First-principles data

With r2SCAN, we obtain for MgIrZn2O6 (R3) (at 10 GPa) a change in volume of -5.046 %. With PBEsol, we obtain for Co2Ag3Al3 (P4/mmm) (at 5 GPa) a change in volume of -3.344 %. With PBEsol, we obtain for Fe2Si (P-62m) (at 1.5 GPa) a change in volume of -2.587 %. Calculations on B₄CCl₆O (R3m) (pressure: 1.5 GPa) with HSE06+D3 yield a change in volume of -13.57 %. Calculations on La2Zn5Al3 (P-4m2) (at 1.5 GPa) with r2SCAN yield a change in volume of -1.888 %. With r2SCAN, we obtain for Au₂ScSi₂Y (P3m1) (pressure: 8 GPa) a change in volume of -6.194 %. With r2SCAN+rVV10, we obtain for S₄Sn₂Te₂Zr (P3̄m1) (pressure: 2 GPa) a change in volume of -5.664 %. Calculations on Al₄Co₅Fe (P4/mmm) (pressure: 15 GPa) with PBEsol yield a change in volume of -6.437 %.